Simulation summary

## Ta replacing Cu at the (101)[010] STGB in θ-CuAl2, solute at its minimum-energy site, area per solute 0.92 nm²
r2SCAN meta-GGA results
remark: a lower structure of the clean boundary exists
distance between the tantalum solute and its closest aluminum neighbor: 2.58 Å
distance between the tantalum solute and its closest copper neighbor: 2.99 Å
V_Vor(Ta solute): 16.1 Å3